First-principles data

r²SCAN gives amorphous Si54B35Ti11 oxide (remark: a learned potential made the glass) a static dielectric constant of 4.62.
r²SCAN predicts that non-crystalline Ge₁₄Sb₂₃Se₇Te₅₆ (remark: a learned potential made the glass) has a static dielectric constant of 35.6.
r²SCAN gives amorphous Si94Al6 oxynitride with 64% N (remark: a learned potential made the glass) a static dielectric constant of 7.43.
r²SCAN gives non-crystalline Hf₀.₅₁Al₀.₂₇Zr₀.₁₇Si₀.₀₅OxNy (N/(N+O) = 0.21) (remark: a learned potential made the glass) a static dielectric constant of 19.6.
r²SCAN gives non-crystalline Zr₀.₇₉Ti₀.₂₁O₂ (remark: a learned potential made the glass) a static dielectric constant of 24.7.
r²SCAN predicts that non-crystalline In₀.₅₅Sn₀.₃₁Ga₀.₁₄O₁.₆₅₅ (remark: a learned potential made the glass) has a static dielectric constant of 16.6.
r²SCAN gives non-crystalline Al₀.₄₆Si₀.₃₉Hf₀.₁₅O₁.₇₇ (remark: a learned potential made the glass) a static dielectric constant of 7.54.
r²SCAN gives non-crystalline Ge₄₄Se₃₄Te₂₂ (remark: a learned potential made the glass) a static dielectric constant of 21.0.
r²SCAN gives non-crystalline Zr₀.₈₆Hf₀.₁₄OxNy (N/(N+O) = 0.22) (remark: a learned potential made the glass) a static dielectric constant of 29.7.
r²SCAN predicts that non-crystalline Hf₀.₇₁Al₀.₁₉Zr₀.₁OxNy (N/(N+O) = 0.26) (remark: a learned potential made the glass) has a static dielectric constant of 21.3.
r²SCAN gives non-crystalline Hf₀.₇₇La₀.₁₅Zr₀.₀₈OxNy (N/(N+O) = 0.4) (remark: a learned potential made the glass) a static dielectric constant of 24.5.
r²SCAN predicts that amorphous Al50La50 oxide (remark: a learned potential made the glass) has a static dielectric constant of 17.3.
r²SCAN gives non-crystalline Si₀.₆₂B₀.₃₁Y₀.₀₇O₁.₈₁ (remark: a learned potential made the glass) a static dielectric constant of 4.30.
r²SCAN gives non-crystalline Ti₀.₄₈Ta₀.₂₅Nb₀.₀₇Te₀.₂O₂.₁₆ (remark: a learned potential made the glass) a static dielectric constant of 24.3.
r²SCAN gives amorphous In40Sn26Mg24W10 oxide (remark: a learned potential made the glass) a static dielectric constant of 14.6.
r²SCAN gives amorphous Al64Si26Mg10 oxide (remark: a learned potential made the glass) a static dielectric constant of 7.49.
r²SCAN gives non-crystalline Hf₀.₅₄Al₀.₃Si₀.₁₆O₁.₈₅ (remark: a learned potential made the glass) a static dielectric constant of 12.5.
r²SCAN predicts that non-crystalline Al₀.₈₃Hf₀.₁Si₀.₀₇O₁.₅₈₅ (remark: a learned potential made the glass) has a static dielectric constant of 8.99.
r²SCAN gives non-crystalline Sn₀.₃₇Al₀.₂₅In₀.₂₁W₀.₁₇O₁.₉₄ (remark: a learned potential made the glass) a static dielectric constant of 12.8.
r²SCAN gives amorphous Sn44In37Zr19 oxide (remark: a learned potential made the glass) a static dielectric constant of 17.4.
r²SCAN predicts that amorphous Si76B16Zr8 oxynitride with 10% N (remark: a learned potential made the glass) has a static dielectric constant of 4.82.
r²SCAN gives amorphous Si55Y36Ca9 oxynitride with 53% N (remark: a learned potential made the glass) a static dielectric constant of 13.2.
r²SCAN predicts that amorphous Si54B36Zn10 oxide (remark: a learned potential made the glass) has a static dielectric constant of 4.43.
r²SCAN gives non-crystalline As₁₃Ge₂₁S₂₁Te₄₅ (remark: a learned potential made the glass) a static dielectric constant of 18.2.